At the r2SCAN+D4 level, monoclinic CdSbS2Br (C2/m, no. 12) shows a minimum splitting between the top two valence bands near the VBM of 0.16 eV, a hole effective mass in the lightest direction of 0.78 mₑ, a largest principal effective mass of holes of 6.47 mₑ and an energy separation between the highest and second-highest valence bands at the VBM k-point of 0.46 eV.
At the r2SCAN+D4 level, chalcostibite CuSbS2 shows a minimum splitting between the top two valence bands near the VBM of 0.00 eV, a hole effective mass in the lightest direction of 2.01 mₑ, a largest principal effective mass of holes of 3.41 mₑ, an energy separation between the highest and second-highest valence bands at the VBM k-point of 0.13 eV and an average in-plane me* of 0.46 mₑ.
At the r2SCAN+D4 level, rhombohedral As4Te5I2 (R-3m, no. 166) shows a minimum splitting between the top two valence bands near the VBM of 0.10 eV, a hole effective mass in the lightest direction of 0.41 mₑ, a largest principal effective mass of holes of 8.09 mₑ, an energy separation between the highest and second-highest valence bands at the VBM k-point of 0.26 eV and an averaged effective mass of the heavier carrier type (electron or hole) of 0.60 mₑ.
At the r2SCAN+D4 level, hexagonal YHS (P-6m2, no. 187) shows a minimum splitting between the top two valence bands near the VBM of 1.28 eV, a hole effective mass in the lightest direction of 0.20 mₑ, a largest principal effective mass of holes of 1.14 mₑ and an energy separation between the highest and second-highest valence bands at the VBM k-point of 1.36 eV.
According to r2SCAN+U, orthorhombic CuCrO2 (Pnma, no. 62) has a minimum splitting between the top two valence bands near the VBM of 0.34 eV, a hole effective mass in the lightest direction of 1.10 mₑ, a largest principal effective mass of holes of 15.13 mₑ, an energy separation between the highest and second-highest valence bands at the VBM k-point of 0.81 eV, an energy of the lowest opposite-spin conduction state above the conduction band minimum of 0.00 eV and a magnitude of the exchange splitting of the valence band edge of 0.00 eV.
At the r2SCAN+D4 level, rhombohedral AgH3F4 (R-3, no. 148) shows a minimum splitting between the top two valence bands near the VBM of 0.03 eV, a hole effective mass in the lightest direction of 5.76 mₑ and an energy separation between the highest and second-highest valence bands at the VBM k-point of 0.15 eV.
According to r2SCAN+D4, trigonal LiCuZrI6 (P3, no. 143) has a minimum splitting between the top two valence bands near the VBM of 0.00 eV, a hole effective mass in the lightest direction of 0.90 mₑ, an energy separation between the highest and second-highest valence bands at the VBM k-point of 0.02 eV and an average in-plane mh* of 0.90 mₑ.
At the r2SCAN+D4 level, trigonal Cu4SI2 (P-3m1, no. 164) shows a minimum splitting between the top two valence bands near the VBM of 0.00 eV, a hole effective mass in the lightest direction of 0.69 mₑ, a largest principal effective mass of holes of 8.89 mₑ, an energy separation between the highest and second-highest valence bands at the VBM k-point of 0.00 eV and an average in-plane me* of 0.11 mₑ.